DFT results

| compound | case | theory | remark | minimum Al–O bond length [Å] | max. Al-O bond distance [Å] |
|---|---|---|---|---|---|
| clean amorphous Al₂O₃ | surface Al atom (bonded to 5 O; 2.4 Å below the adsorbate-free surface's top heavy atom) beside intact adsorbed MeOH, areal coverage of 0.90 per square nanometer | r2SCAN+rVV10 | one small patch, and a learned potential made the glass; at best metastable, as a reacted form is lower | 1.78 | 2.06 |